Q: What does r²SCAN with spin–orbit coupling give for SrCaMgAsP (Cmc2_1)?
A: The valence split off energy is 0.16 eV, the valence spin splitting is 36 meV, the valence spin splitting coefficient α is 0.53 eV Å and the conduction spin splitting is 0.00 meV.

Task: estimate the r²SCAN with spin–orbit coupling result for Be2GeSiAs4 (I-4).
Answer: valence split off energy 0.30 eV, valence spin splitting 0.00 meV, conduction spin splitting 0.00 meV and conduction spin splitting coefficient α 0.07 eV Å

Q: What does r²SCAN with spin–orbit coupling give for wurtzite aluminum arsenide (P6_3mc)?
A: The valence split off energy is 0.30 eV, the valence spin splitting is 0.00 meV and the conduction spin splitting is 0.00 meV.

Task: estimate the r²SCAN with spin–orbit coupling result for Zr3Ni4Sb2As2 (I-42m).
Answer: valence split off energy 0.083 eV, valence spin splitting 0.00 meV, valence spin splitting coefficient α 0.05 eV Å, conduction spin splitting 0.00 meV and conduction spin splitting coefficient α 0.13 eV Å

Q: What does r²SCAN with spin–orbit coupling give for Y2ZnS4 (Pnma)?
A: The valence split off energy is 0.094 eV, the valence spin splitting is 0.00 meV, the valence spin splitting coefficient α is 0.00 eV Å, the conduction spin splitting is 0.00 meV and the conduction spin splitting coefficient α is 0.00 eV Å.

Task: estimate the r²SCAN with spin–orbit coupling result for SrCaS2 (P4/nmm).
Answer: valence split off energy 0.098 eV, valence spin splitting 0.00 meV, valence spin splitting coefficient α 0.00 eV Å, conduction spin splitting 0.00 meV and conduction spin splitting coefficient α 0.00 eV Å

Task: estimate the r²SCAN with spin–orbit coupling result for LiLa3GeS7 (P6_3).
Answer: valence split off energy 0.14 eV, valence spin splitting 0.00 meV, valence spin splitting coefficient α 0.06 eV Å and conduction spin splitting 0.00 meV

Task: estimate the r²SCAN with spin–orbit coupling result for SrCaTe2 (R-3m).
Answer: valence split off energy 0.86 eV, valence spin splitting 0.00 meV, valence spin splitting coefficient α 0.00 eV Å, conduction spin splitting 0.00 meV and conduction spin splitting coefficient α 0.00 eV Å

Q: What does r²SCAN with spin–orbit coupling give for Zn2GeTe4 (I-42m)?
A: The valence split off energy is 0.85 eV, the valence spin splitting is 14 meV, the valence spin splitting coefficient α is 0.30 eV Å, the conduction spin splitting is 5 meV and the conduction spin splitting coefficient α is 0.22 eV Å.

Task: estimate the r²SCAN with spin–orbit coupling result for NaRaRhF6 (P312).
Answer: valence split off energy 0.24 eV, valence spin splitting 37 meV and conduction spin splitting 25 meV

Q: What does r²SCAN with spin–orbit coupling give for double antiperovskite Na6OSI2?
A: The valence split off energy is 0.16 eV, the valence spin splitting is 0.00 meV, the valence spin splitting coefficient α is 0.00 eV Å, the conduction spin splitting is 0.00 meV and the conduction spin splitting coefficient α is 0.00 eV Å.

Task: estimate the r²SCAN with spin–orbit coupling result for spinel Y2MgS4 (Fd-3m).
Answer: valence split off energy 0.094 eV, valence spin splitting 0.00 meV, valence spin splitting coefficient α 0.00 eV Å, conduction spin splitting 0.00 meV and conduction spin splitting coefficient α 0.00 eV Å

Task: estimate the r²SCAN with spin–orbit coupling result for CaAlSnH (P3m1).
Answer: valence split off energy 0.38 eV, valence spin splitting 0.00 meV and conduction spin splitting 0.00 meV

Q: What does r²SCAN with spin–orbit coupling give for CsBaPaO4 (I4mm)?
A: The valence split off energy is 1.15 eV, the valence spin splitting is 83 meV, the valence spin splitting coefficient α is 0.40 eV Å and the conduction spin splitting is 61 meV.

Q: What does r²SCAN with spin–orbit coupling give for Cu2GaAlTe4 (I-42m)?
A: The valence split off energy is 0.51 eV, the valence spin splitting is 0.00 meV, the valence spin splitting coefficient α is 0.09 eV Å, the conduction spin splitting is 14 meV and the conduction spin splitting coefficient α is 0.46 eV Å.

Task: estimate the r²SCAN with spin–orbit coupling result for Li2Ba2ThS5 (C2/m).
Answer: valence split off energy 0.11 eV, valence spin splitting 0.00 meV, valence spin splitting coefficient α 0.00 eV Å, conduction spin splitting 0.00 meV and conduction spin splitting coefficient α 0.00 eV Å

Task: estimate the r²SCAN with spin–orbit coupling result for LaPdSb (F-43m).
Answer: valence split off energy 0.30 eV, valence spin splitting 0.00 meV and conduction spin splitting 3 meV

Task: estimate the r²SCAN with spin–orbit coupling result for Mg2SnSiAs4 (I-4).
Answer: valence split off energy 0.29 eV, valence spin splitting 0.00 meV, valence spin splitting coefficient α 0.06 eV Å and conduction spin splitting 0.00 meV

Q: What does r²SCAN with spin–orbit coupling give for ZnInAlTe4 (I-4)?
A: The valence split off energy is 0.80 eV, the valence spin splitting is 0.00 meV, the valence spin splitting coefficient α is 0.17 eV Å, the conduction spin splitting is 0.00 meV and the conduction spin splitting coefficient α is 0.21 eV Å.

Q: What does r²SCAN with spin–orbit coupling give for LiCaAs (Pnma)?
A: The valence split off energy is 0.26 eV, the valence spin splitting is 0.00 meV, the valence spin splitting coefficient α is 0.00 eV Å, the conduction spin splitting is 0.00 meV and the conduction spin splitting coefficient α is 0.00 eV Å.

Task: estimate the r²SCAN with spin–orbit coupling result for C20H44N4NiO4P2S4 (P-1).
Answer: valence split off energy 0.17 eV, valence spin splitting 0.00 meV, valence spin splitting coefficient α 0.00 eV Å, conduction spin splitting 0.00 meV and conduction spin splitting coefficient α 0.00 eV Å

Q: What does r²SCAN with spin–orbit coupling give for Cu2Ga2Te3Se (C2)?
A: The valence split off energy is 0.45 eV, the valence spin splitting is 5 meV, the valence spin splitting coefficient α is 0.43 eV Å, the conduction spin splitting is 10 meV and the conduction spin splitting coefficient α is 0.66 eV Å.

Task: estimate the r²SCAN with spin–orbit coupling result for FrNaCdS2 (I-4m2).
Answer: valence split off energy 0.16 eV, valence spin splitting 1 meV, valence spin splitting coefficient α 0.05 eV Å and conduction spin splitting 0.00 meV

Q: What does r²SCAN with spin–orbit coupling give for Sc(BH4)3 (Fm-3c)?
A: The valence split off energy is 0.006 eV, the valence spin splitting is 0.00 meV, the valence spin splitting coefficient α is 0.00 eV Å, the conduction split off energy is 0.014 eV and the conduction spin splitting is 0.00 meV.